CuTi16S32 [R3m]; r2SCAN; Fermi-level density of states: 0.14 per eV per atom
BaYAu2Ge2 [P-3m1]; r2SCAN; Fermi-level density of states: 0.61 per eV per atom
CePd3As2 [C2/m]; r2SCAN; Fermi-level density of states: 0.47 per eV per atom
Sr2PdAgP2 [P-6m2]; r2SCAN; Fermi-level density of states: 0.20 per eV per atom
NpPt6B2 [P6/mmm]; r2SCAN; Fermi-level density of states: 0.34 per eV per atom
AgAu3 [Cmmm]; r2SCAN; Fermi-level density of states: 0.27 per eV per atom
Eu3IrO7 [Cmcm]; r2SCAN; Fermi-level density of states: 0.59 per eV per atom
Sr2RhAg2 [C2/m]; r2SCAN; Fermi-level density of states: 0.41 per eV per atom
BaZn3P3 [Pm-3n]; r2SCAN; Fermi-level density of states: 0.15 per eV per atom
V4PdPt5 [P4/mmm]; r2SCAN; Fermi-level density of states: 0.70 per eV per atom
Co5ZnAl2B2 [P4/mbm]; r2SCAN; Fermi-level density of states: 0.27 per eV per atom
Pr2Co2SiC [Immm]; r2SCAN; Fermi-level density of states: 0.38 per eV per atom
Rh2InSi [Pmmn]; r2SCAN; Fermi-level density of states: 0.30 per eV per atom
Sm4MgRh [F-43m]; r2SCAN; Fermi-level density of states: 0.70 per eV per atom
Sr3Pd4P4 [Pmmm]; r2SCAN; Fermi-level density of states: 0.26 per eV per atom
NdNiP [P63/mmc]; r2SCAN; Fermi-level density of states: 0.61 per eV per atom